Within DD-PBE0 on HSE06 geometries, Hf-site Os (Os(Hf)) in monoclinic HfO2 (P2_1/c) (charge -1, spin 1/2, about C1 symmetry, nucleus: Os with 6 O at 2.01 to 2.21 Å, part of the defect and with the most spin) (remark: transition-metal guests' couplings missed their lab check; much of the isotropic part may be the PAW potential's error; the PAW potential made test molecules' isotropic parts too large; the orbital term is left out, and may be large; the isotropic part lacks core polarization) is found to have an A_iso(¹⁸⁹Os) of -280 MHz. Within PBEsol on HSE06 geometries, Ti-site Os (Os(Ti)) in tetragonal TiSrO3 (I4/mcm) (charge +3, spin 1/2, about C1 symmetry, nucleus: Os with 6 O at 1.82 to 1.89 Å, part of the defect and with the most spin) (remark: transition-metal guests' couplings missed their lab check; much of the isotropic part may be the PAW potential's error; the PAW potential made test molecules' isotropic parts too large; some of the distortion may be the host's own; the orbital term is left out, and may be large; the isotropic part lacks core polarization) is found to have an A_iso(¹⁸⁹Os) of -197 MHz.